{"formula": "Ni2Sc3Si3", "sg": "Cmcm, orthorhombic", "case": "structure optimized with r2SCAN, axes chosen so that c > b > a", "xc": "PBEsol", "areal ballistic conductance for transport normal to the (001) plane [×10¹⁵ S/m²]": 0.213, "areal ballistic conductance for transport normal to the (100) plane [×10¹⁵ S/m²]": 0.315, "areal ballistic conductance for transport normal to the (010) plane [×10¹⁵ S/m²]": 0.308, "areal ballistic conductance for transport normal to the (110) plane [×10¹⁵ S/m²]": 0.318, "areal ballistic conductance for transport normal to the (101) plane [×10¹⁵ S/m²]": 0.309, "areal ballistic conductance for transport normal to the (011) plane [×10¹⁵ S/m²]": 0.283}
{"formula": "B2LuRu", "sg": "Pnma, orthorhombic", "case": "r2SCAN cell and atomic positions, with c > a > b", "xc": "LAK", "areal ballistic conductance for transport normal to the (111) plane [×10¹⁵ S/m²]": 0.341}
{"formula": "GeRhSc", "sg": "Pnma, orthorhombic", "case": "r2SCAN cell and atomic positions, with c > a > b", "xc": "LAK", "areal ballistic conductance for transport normal to the (111) plane [×10¹⁵ S/m²]": 0.291}
{"formula": "NbNiSi", "sg": "Pnma", "case": "r2SCAN structure, axes b < a < c", "xc": "HSE06", "areal ballistic conductance for transport normal to the (001) plane [×10¹⁵ S/m²]": 0.378, "areal ballistic conductance for transport normal to the (100) plane [×10¹⁵ S/m²]": 0.490, "areal ballistic conductance for transport normal to the (010) plane [×10¹⁵ S/m²]": 0.306, "areal ballistic conductance for transport normal to the (110) plane [×10¹⁵ S/m²]": 0.348, "areal ballistic conductance for transport normal to the (101) plane [×10¹⁵ S/m²]": 0.445, "areal ballistic conductance for transport normal to the (011) plane [×10¹⁵ S/m²]": 0.334}
{"formula": "Sc4NCl6", "sg": "Pbam", "case": "r2SCAN structure, axes c < a < b", "xc": "r2SCAN", "areal ballistic conductance for transport normal to the (111) plane [×10¹⁵ S/m²]": 0.279}
{"formula": "V2IrB2", "sg": "Pnnm", "case": "r2SCAN structure, axes c < a < b", "xc": "LAK", "areal ballistic conductance for transport normal to the (001) plane [×10¹⁵ S/m²]": 0.669, "areal ballistic conductance for transport normal to the (100) plane [×10¹⁵ S/m²]": 0.440, "areal ballistic conductance for transport normal to the (010) plane [×10¹⁵ S/m²]": 0.527, "areal ballistic conductance for transport normal to the (110) plane [×10¹⁵ S/m²]": 0.459, "areal ballistic conductance for transport normal to the (101) plane [×10¹⁵ S/m²]": 0.637, "areal ballistic conductance for transport normal to the (011) plane [×10¹⁵ S/m²]": 0.661}
{"formula": "WC-type TeZr", "case": "crystal structure from r2SCAN", "xc": "HSE06", "remark": "its Fermi surface is small, so slight doping could change this greatly", "areal ballistic conductance for transport normal to the (0001) plane [×10¹⁵ S/m²]": 0.0484, "areal ballistic conductance for transport normal to the (10-10) plane [×10¹⁵ S/m²]": 0.0397, "areal ballistic conductance for transport normal to the (11-20) plane [×10¹⁵ S/m²]": 0.0401, "areal ballistic conductance for transport normal to the (10-11) plane [×10¹⁵ S/m²]": 0.0486}
{"formula": "ZrIr", "sg": "Cmcm", "case": "r2SCAN structure, axes a < c < b", "xc": "r²SCAN with spin–orbit coupling", "areal ballistic conductance for transport normal to the (111) plane [×10¹⁵ S/m²]": 0.524}
{"formula": "CNb2Sn MAX phase", "xc": "TASK", "remark": "not checked against measurements", "areal ballistic conductance for transport normal to the (0001) plane [×10¹⁵ S/m²]": 0.467, "areal ballistic conductance for transport normal to the (10-10) plane [×10¹⁵ S/m²]": 0.720, "areal ballistic conductance for transport normal to the (11-20) plane [×10¹⁵ S/m²]": 0.707, "areal ballistic conductance for transport normal to the (10-11) plane [×10¹⁵ S/m²]": 0.713, "orientation-averaged ballistic conductance per unit area [×10¹⁵ S/m²]": 0.650}
{"formula": "Ga2Ni3Y", "sg": "P6/mmm, hexagonal", "case": "crystal structure from r2SCAN", "xc": "HSE06", "areal ballistic conductance for transport normal to the (0001) plane [×10¹⁵ S/m²]": 0.833, "areal ballistic conductance for transport normal to the (10-10) plane [×10¹⁵ S/m²]": 0.263, "areal ballistic conductance for transport normal to the (11-20) plane [×10¹⁵ S/m²]": 0.258, "areal ballistic conductance for transport normal to the (10-11) plane [×10¹⁵ S/m²]": 0.753}
{"formula": "Br2La2P", "sg": "P-3m1, trigonal", "case": "crystal structure from r2SCAN", "xc": "HSE06", "remark": "without dispersion, so weakly bound layers or chains may lie too far apart", "areal ballistic conductance for transport normal to the (0001) plane [×10¹⁵ S/m²]": 0.0250, "areal ballistic conductance for transport normal to the (10-10) plane [×10¹⁵ S/m²]": 0.276, "areal ballistic conductance for transport normal to the (11-20) plane [×10¹⁵ S/m²]": 0.277, "areal ballistic conductance for transport normal to the (10-11) plane [×10¹⁵ S/m²]": 0.260}
{"formula": "Ca2GePd3", "sg": "R-3m, rhombohedral", "xc": "TASK", "remark": "not checked against measurements", "areal ballistic conductance for transport normal to the (0001) plane [×10¹⁵ S/m²]": 0.440, "areal ballistic conductance for transport normal to the (10-10) plane [×10¹⁵ S/m²]": 0.315, "areal ballistic conductance for transport normal to the (11-20) plane [×10¹⁵ S/m²]": 0.318, "areal ballistic conductance for transport normal to the (10-11) plane [×10¹⁵ S/m²]": 0.332, "orientation-averaged ballistic conductance per unit area [×10¹⁵ S/m²]": 0.369}
{"formula": "Pt5Ti3", "sg": "Ibam, orthorhombic", "case": "at the r2SCAN equilibrium geometry, lattice constants ordered a < c < b", "xc": "r²SCAN with spin–orbit coupling", "areal ballistic conductance for transport normal to the (111) plane [×10¹⁵ S/m²]": 0.332}
{"formula": "VIr3", "sg": "Pm-3m", "xc": "TASK", "remark": "not checked against measurements", "areal ballistic conductance for transport normal to the (001) plane [×10¹⁵ S/m²]": 0.717, "areal ballistic conductance for transport normal to the (110) plane [×10¹⁵ S/m²]": 0.691, "areal ballistic conductance for transport normal to the (111) plane [×10¹⁵ S/m²]": 0.707, "orientation-averaged ballistic conductance per unit area [×10¹⁵ S/m²]": 0.702}
{"formula": "Ta3S2", "sg": "Aem2", "case": "r2SCAN structure, axes c < a < b", "xc": "HSE06", "remark": "its Fermi surface is small, so slight doping could change this greatly; it may really have a gap in this method", "areal ballistic conductance for transport normal to the (001) plane [×10¹⁵ S/m²]": 0.0168, "areal ballistic conductance for transport normal to the (100) plane [×10¹⁵ S/m²]": 0.0146, "areal ballistic conductance for transport normal to the (010) plane [×10¹⁵ S/m²]": 0.00556, "areal ballistic conductance for transport normal to the (110) plane [×10¹⁵ S/m²]": 0.0135, "areal ballistic conductance for transport normal to the (101) plane [×10¹⁵ S/m²]": 0.0163, "areal ballistic conductance for transport normal to the (011) plane [×10¹⁵ S/m²]": 0.0161}
{"formula": "GaSn3Zr5", "sg": "P6_3/mcm, hexagonal", "case": "crystal structure from r2SCAN", "xc": "LAK", "areal ballistic conductance for transport normal to the (0001) plane [×10¹⁵ S/m²]": 0.473, "areal ballistic conductance for transport normal to the (10-10) plane [×10¹⁵ S/m²]": 0.247, "areal ballistic conductance for transport normal to the (11-20) plane [×10¹⁵ S/m²]": 0.250, "areal ballistic conductance for transport normal to the (10-11) plane [×10¹⁵ S/m²]": 0.415}
{"formula": "AuClTe2", "sg": "Cmcm, orthorhombic", "case": "at the r2SCAN equilibrium geometry, lattice constants ordered a < c < b", "xc": "LAK", "remark": "without dispersion, so weakly bound layers or chains may lie too far apart; its Fermi surface is small, so slight doping could change this greatly", "areal ballistic conductance for transport normal to the (001) plane [×10¹⁵ S/m²]": 0.0283, "areal ballistic conductance for transport normal to the (100) plane [×10¹⁵ S/m²]": 0.0364, "areal ballistic conductance for transport normal to the (010) plane [×10¹⁵ S/m²]": 0.00460, "areal ballistic conductance for transport normal to the (110) plane [×10¹⁵ S/m²]": 0.0346, "areal ballistic conductance for transport normal to the (101) plane [×10¹⁵ S/m²]": 0.0367, "areal ballistic conductance for transport normal to the (011) plane [×10¹⁵ S/m²]": 0.0231}
{"formula": "CaGe2Ni", "sg": "Cmcm, orthorhombic", "case": "at the r2SCAN equilibrium geometry, lattice constants ordered c < a < b", "xc": "PBEsol", "areal ballistic conductance for transport normal to the (001) plane [×10¹⁵ S/m²]": 0.679, "areal ballistic conductance for transport normal to the (100) plane [×10¹⁵ S/m²]": 0.567, "areal ballistic conductance for transport normal to the (010) plane [×10¹⁵ S/m²]": 0.436, "areal ballistic conductance for transport normal to the (110) plane [×10¹⁵ S/m²]": 0.567, "areal ballistic conductance for transport normal to the (101) plane [×10¹⁵ S/m²]": 0.625, "areal ballistic conductance for transport normal to the (011) plane [×10¹⁵ S/m²]": 0.670}
{"formula": "CdI2-type HfTe2", "case": "crystal structure from r2SCAN", "xc": "r²SCAN with spin–orbit coupling", "remark": "without dispersion, so weakly bound layers or chains may lie too far apart; it has a gap, or nearly one, in some functional, so may be no metal; the lattice has imaginary phonons at 295 K in one or more functionals", "areal ballistic conductance for transport normal to the (0001) plane [×10¹⁵ S/m²]": 0.0271, "areal ballistic conductance for transport normal to the (10-10) plane [×10¹⁵ S/m²]": 0.0750, "areal ballistic conductance for transport normal to the (11-20) plane [×10¹⁵ S/m²]": 0.0762, "areal ballistic conductance for transport normal to the (10-11) plane [×10¹⁵ S/m²]": 0.0694}
{"formula": "CdMo6S8", "sg": "R-3", "case": "r2SCAN structure", "xc": "HSE06", "areal ballistic conductance for transport normal to the (0001) plane [×10¹⁵ S/m²]": 0.223, "areal ballistic conductance for transport normal to the (10-10) plane [×10¹⁵ S/m²]": 0.217, "areal ballistic conductance for transport normal to the (11-20) plane [×10¹⁵ S/m²]": 0.218, "areal ballistic conductance for transport normal to the (10-11) plane [×10¹⁵ S/m²]": 0.231}
{"formula": "Li2PdSb", "sg": "F-43m, cubic", "case": "crystal structure from r2SCAN", "xc": "HSE06", "areal ballistic conductance for transport normal to the (001) plane [×10¹⁵ S/m²]": 0.624, "areal ballistic conductance for transport normal to the (110) plane [×10¹⁵ S/m²]": 0.632, "areal ballistic conductance for transport normal to the (111) plane [×10¹⁵ S/m²]": 0.660}
{"formula": "orthorhombic CuS", "sg": "Cmcm, orthorhombic", "case": "structure optimized with r2SCAN, axes chosen so that c > b > a", "xc": "PBEsol", "areal ballistic conductance for transport normal to the (111) plane [×10¹⁵ S/m²]": 0.412}
{"formula": "Pd2Si2Sr", "sg": "I4/mmm, tetragonal", "case": "crystal structure from r2SCAN", "xc": "r²SCAN with spin–orbit coupling", "areal ballistic conductance for transport normal to the (001) plane [×10¹⁵ S/m²]": 0.609, "areal ballistic conductance for transport normal to the (100) plane [×10¹⁵ S/m²]": 0.688, "areal ballistic conductance for transport normal to the (110) plane [×10¹⁵ S/m²]": 0.666, "areal ballistic conductance for transport normal to the (101) plane [×10¹⁵ S/m²]": 0.691, "areal ballistic conductance for transport normal to the (111) plane [×10¹⁵ S/m²]": 0.680}
{"formula": "Li2CdGe", "sg": "Fm-3m", "case": "r2SCAN structure", "xc": "LAK", "remark": "the lattice has imaginary phonons at 295 K in one or more functionals", "areal ballistic conductance for transport normal to the (001) plane [×10¹⁵ S/m²]": 0.546, "areal ballistic conductance for transport normal to the (110) plane [×10¹⁵ S/m²]": 0.599, "areal ballistic conductance for transport normal to the (111) plane [×10¹⁵ S/m²]": 0.602}